- orthorhombic C<sub>5</sub>H<sub>3</sub>At<sub>2</sub>N in Fmm2, orthorhombic, using the C<sub>5</sub>H<sub>3</sub>I<sub>2</sub>N cell parameters: rVV10 bulk modulus 20 GPa
- trigonal AsC<sub>5</sub>Nb<sub>6</sub> in P-31m, trigonal: DFT (PBEsol) density of states within about 0.4 eV of the Fermi level 0.472 states/eV per atom
- orthorhombic CH<sub>4</sub>P<sub>2</sub>Te in P2<sub>1</sub>2<sub>1</sub>2, orthorhombic, at 0.5 GPa: HSE12s calculated band gap 0.87 eV
- hexagonal HfNi<sub>7</sub> in P-6m2, hexagonal: RPA@PBEsol (remark: doubtful: it includes the strain energy of another functional's geometry) energy of formation -0.12 eV/atom
- V5Au7 in C2/m: PBEsol+DMFT largest lasting moment of a d shell in the paramagnet 2.458 μB, largest instantaneous moment of a d shell 2.925 μB
- AlBiS2 in P2/c: HSE06 hybrid DFT density of states within about 0.2 eV of the Fermi level 0.093 states/eV per atom
- orthorhombic Ag<sub>4</sub>Cu in Immm, orthorhombic: optPBE-vdW energy of formation 0.05 eV/atom
- In5Ga3As8 in C2/m: r2SCAN meta-GGA (remark: doubtful) density of states within about 0.4 eV of the Fermi level 0.458 states/eV per atom